Computed values

formula  space group  system  method  formation energy [eV per atom]  measured
SnRh4As3  Imm2, no. 44  -  r2SCAN  -0.51  -
MnCoSi2N4  P21, no. 4  -  r2SCAN  -0.87  -
La3Th4Pt3  P63mc  -  r2SCAN  -0.80  -
Al3PtLa  I4mm, no. 107  -  PBE  -0.85  -
c-carbon nitride  -  no spin  r2SCAN  0.69  -
4H-SiC  P63mc  -  PBE  -0.20  formation enthalpy -66.6 kJ/mol, or -0.345 eV/atom (4H)
AlCsTe2  I4/mcm, no. 140  -  r2SCAN+rVV10  -0.98  -
TaIrSn  F-43m  -  r2SCAN  -0.62  -
Ag2MgCa6  Immm, no. 71  -  r2SCAN  -0.17  -
Zn2(NH2)Cl3  C2  -  r2SCAN  -1.00  -
KBaF3  R3c  -  r2SCAN  -3.60  -
Sn4SrCs2  I4/mcm, no. 140  -  PBE  -0.35  -
Bi2SmO4I  P4/mmm, no. 123  -  PBE  -1.88  -
NbBa2Li3N4  C2/c, no. 15  -  r2SCANh  -0.99  -
ThHg2  P63/mmc  -  r2SCAN  -0.36  -
Ir3Rh3V2  R-3m, no. 166  -  r2SCAN  -0.48  -